Computed values

* TaMo3S6Se2 [Pm], Cl substituting for S (site 2 of 6), 1 in 12: GFN1-xTB (tight binding) electronic density of states near the Fermi level (within about 0.4 eV) 0.200 states/eV per atom
* AgAl$_{5}$ [C2/m], $\mathrm{Ga_{Al}}$ (next to 2 Ag and 10 Al), site fraction 1/30: SCAN electronic density of states near the Fermi level (within about 0.4 eV) 0.342 states/eV per atom
* (0001) α-quartz silicon(IV) oxide surface, 9.2 Å thick film: DFT-PBEsol computed band gap E$_{g}$ 3.6 eV; vs experiment: bulk SiO2 (α-quartz, P3121): band gap = 8.9 eV
* InGaSb2 [P3m1], (11-20) surface, 8.9 Å film: r²SCAN+D3(BJ) (remark: doubtful: it includes the strain energy of another functional's geometry) surface energy γ 0.5 J/m²
* GaSe, neutral Se vacancy in a sheet, 36-atom cell: DFT-PBE electron affinity (EA) 4.6 eV
* rock-salt stannous selenide, $\mathrm{Ge_{Sn}}$, site fraction 1/16: B3LYP (remark: doubtful: the k-points may have missed a band edge, or a crossing of bands) computed gap between the highest occupied and lowest unoccupied levels 0.019 eV
* hafnium(IV) oxide [P4$_{2}$/nmc], $\mathrm{La_{Hf}}$, 1-in-8 doping, with +0.75% equibiaxial strain parallel to (001): r²SCAN+rVV10 (remark: doubtful: it includes the strain energy of another functional's geometry) substitution energy 3.1 eV
* Sn$_{2}$S$_{2}$SeTe [P3m1], $\mathrm{Se_{S}}^{0}$ (site 1 of 4), 36 atoms per supercell: r²SCAN+rVV10 electronic density of states near the Fermi level (within about 0.4 eV) 0.185 states/eV per atom
* Al$_{2}$InB$_{3}$N$_{6}$ [P31m]: DFT-PBEsol mean atomic volume 9 A^3/atom
* alpha-yttrium trialuminide, $\mathrm{Sn_{Al}}$, site fraction 1/18: DFT-PBEsol electronic density of states near the Fermi level (within about 0.4 eV) 0.296 states/eV per atom
* Ga$_{2}$NAs [Pmn2$_{1}$]: PET-OMat-S (machine-learned potential) mean atomic volume 17 A^3/atom
* ordered Ba$_{1.5}$Sr$_{0.5}$S$_{3}$ [Imm2]: DFT (r2SCAN) directionally averaged hole effective mass (harmonic mean) 1.144 mₑ
* C40 chromium disilicide [P6$_{2}$22]: hybrid DFT (HSE06) computed E$_{g}$ (direct) 1.593 eV; vs experiment: smallest direct gap = 0.67 eV (optical absorption)
* (100) diplatinum silicide surface [I4/mmm], 9.9 Å thick film: DFT-PBE computed band gap E$_{g}$ 0.0 eV
* Ba$_{5}$Sn$_{3}$ [Fmmm], $\mathrm{As_{Sn}}$ (8-fold site), site fraction 1/12: DFT-PBEsol electronic density of states near the Fermi level (within about 0.4 eV) 0.624 states/eV per atom
* (100) Hf$_{4}$AuCu surface [C2/m], 5.7 Å thick film: revPBE (remark: doubtful: it includes the strain energy of another functional's geometry) surface energy γ 2.8 J/m²
* alpha-PtO2 [P-3m1], sheet, 5 layers: DFT (r2SCAN) electron affinity (EA) 5.7 eV
* (100) Rb$_{4}$PCl surface [Pmn2$_{1}$], 10.7 Å thick film: DFT-PBEsol ionization potential (IP) 2.0 eV
* Li$_{4}$TaBiNb$_{2}$O$_{12}$ [R3]: revPBE (remark: doubtful) directionally averaged hole effective mass (harmonic mean) 2.351 mₑ
* (100) ordered Ga$_{0.5}$Al$_{0.5}$Sb surface [P$\bar{4}$m2], 15.2 Å thick film: DFT-PBEsol computed E$_{g}$ (direct) 0.584 eV
* ordered Sn$_{0.25}$Ge$_{0.75}$ [R3m], $\mathrm{V_{Sn}}^{0}$, Sn-rich limit, 28-atom supercell: DFT (r2SCAN) E$_{f}$ 2.5 eV
* (0001) Fe$_{2}$Ni surface [P$\bar{3}$m1], 4.8 Å thick film: MEAM (force field) surface energy γ 2.3 J/m²
* SnGeSe2 [Pmc21], sheet, 2 layers: GLLB-SC computed E$_{g}$ (direct) 1.612 eV
* (110) AuAlGa surface [F$\bar{4}$3m], 8.5 Å thick film: r²SCAN+D3(BJ) electronic density of states near the Fermi level (within about 0.2 eV) 0.433 states/eV per atom